DFT results

crystal; space group; case; functional; result
Cu2Y7P3S5; P3m1, #156; (10-16) face; r2SCAN; γ_surf 0.76 J/m²
Cs2S2O6; P63mc, #186; (11-20) face; r2SCAN+rVV10; γ_surf 0.28 J/m²
Ir5Si3; Pbam, #55; -; r2SCAN; "modulus of rigidity (G) 100 GPa; Young's modulus 265 GPa"
PdLi2H3; Immm, #71; spin-orbit: if heavy; isotropic Eliashberg theory in r2SCAN; superconducting Tc within the isotropic approximation to Eliashberg theory 15.0 K
Al8CaBa; P4/mmm, #123; spin-orbit: if heavy; r2SCAN with the coupling to phonons; r2SCAN electronic specific heat coefficient γ, including any spin-orbit correction 8.14 mJ/(mol K²)
CuPrCsTe3; Cmcm, #63; (011) face; r2SCAN+rVV10; vacuum work function 5.20 eV
Al4Ru3Ni; P4/mmm, #123; -; LDA; "modulus of rigidity (G) 111 GPa; Young's modulus 286 GPa"
HfMg4N4; P-1, #2; -; r2SCAN; "electron effective mass for density of states calculations 0.35 m0; hole density-of-states effective mass 4.12 m0; smallest vertical gap to the next band up among states near the conduction band edge 1.32 eV; effective electron mass mn* in the direction of lowest mass 0.29 m0; heaviest principal electron mass 0.49 m0; magnitude of the exchange splitting of the conduction band edge 0.00 eV"
Na3Nb3MoTe8; P63/mmc; -; r2SCAN+rVV10; cell volume per atom 26.0 A^3/atom
Ir2Si3Te; P21, #4; -; HSEsol; formation enthalpy -0.51 eV/atom
ScGaS3; Cc; (110) surface; r2SCAN; γ_surf 0.40 J/m²
Zr2TaNb6Pb; Pmma; -; PBEsol; cell volume per atom 19.0 A^3/atom
AlTaMg2B8; P6/mmm, #191; -; r2SCAN; "mass density 5.20 g/cm3; signed distance to the hull of all other phases (positive above) 15 meV/atom; atomization energy per atom 5.72 eV/atom; N(EF) 0.16 per eV per atom"
SnOsZrMg; F-43m, #216; -; r2SCAN+rVV10; net spin moment 0.00 μ_B/atom
IrW4C3; P-6m2, #187; -; r2SCAN; "modulus of rigidity (G) 246 GPa; Young's modulus 608 GPa"
Bi4Pb7Se13; C2/m, #12; (101) face; r2SCAN+rVV10; γ_surf 0.47 J/m²